Within DFT (PBE), murashkoite (iron monophosphide) (-0.5% equibiaxial strain in (001)) (remark: doubtful) is found to have a near-Fermi-level density of states (DOS, window half-width ≈ 0.2 eV) of 0.227 states/eV per atom.
Ag3InS2 [Ibam] was studied in DFT-LDA (remark: doubtful), where its m$_e$* equals 0.29 m_e.
Nb$_3$ZrC$_4$ [R-3m] (+1% equibiaxial strain in (0001)) was studied in CHGNet 0.3.0 (machine-learned potential), where its atomic volume equals 11.9 Å^3/atom.
Cd2Zn2S3Se [Cm] was studied in DFT (PBEsol), where its atomic volume equals 22.8 Å^3/atom.
Within HSE06 hybrid DFT, BiNiSc [F-43m] (using the ScNiSb cell parameters) (remark: doubtful: the run may have ended in a false, metastable or unconverged electronic or spin state) is found to have a calculated band gap E$_g$ of 0.22 eV.
ordered Cd$_{0.5}$Hg$_{0.5}$S$_{0.5}$Se$_{0.5}$ [P3m1] (+2% equibiaxial strain in (0001)) was studied in DFT-LDA (remark: without LO-TO splitting), where its top zone-centre optical mode equals 251 cm-1.
NbHfN$_2$ [P-6m2] was studied in r²SCAN+rVV10 (remark: doubtful: it includes the strain energy of another functional's geometry), where its ΔH$_f$ equals -1.70 eV/atom.
Within PET-OMAD-S (machine-learned potential), wurtzite aluminum phosphide [P6$_3$mc] (under uniaxial strain of -1% in the [1-100] direction) is found to have an atomic volume of 20.4 Å^3/atom.